compound; case; method; remark; neon partial charge from Bader analysis [e]; maximum atomic displacement of the glass [Å]; host strain energy [eV]
ZrSiO4 (amorphous); one Ne atom, solute at rest in its lowest-energy site in one amorphous cell, centred 2.82 Å from the nearest atom of the solute-free host, minimum solute–host separation r(Ne–O) = 2.83 Å; r²SCAN+rVV10; a learned potential made the glass; -0.02; 0.03; 0.00